DFT results

We ran r2SCAN+rVV10 on a lone Pd adatom on an octahedrally coordinated (1T) PtSe2 monolayer (without surface reaction) (remark: this method missed its lab check) and found that its adatom binding energy Eb, free-atom reference (positive = bound) is 2.71 eV.
When the reaction SiH2Cl2 → SiH2Cl* + Cl* (dissociative adsorption) on Si(100)-p(2×2), bare, with buckled dimers (simulation cell of area 1.18 nm²) is calculated with transition-state theory on rev-vdW-DF2//r2SCAN+rVV10 (remark: r2SCAN+rVV10 missed its lab check on barriers; a barrierless path may exist), the log10(kf/s⁻¹) at 400 °C starting from the adsorbed pre-reaction complex is 11.2.